First-principles data

Se-doped InN (P63mc, 1.39% of N sites substituted, 4.5×10²⁰ cm⁻³) (periodic neutral impurities, r2SCAN lattice of the undoped host) was studied in DFT (r2SCAN) (remark: the same calculation in HSE06 missed its lab check), where its change in the electron optical mass on including SOC (rigid bands of the undoped host filled with as many electrons) equals 0.0 %.
H-substituted α-Ga₂O₃ (R-3c, 1.04% H on the O site, 6.5×10²⁰ cm⁻³) (periodic neutral impurities, r2SCAN lattice of the undoped host) was studied in DFT (r2SCAN) (remark: the same calculation in HSE06 missed its lab check), where its change in the electron optical mass on including SOC (rigid bands of the undoped host filled with as many electrons) equals 0.0 %.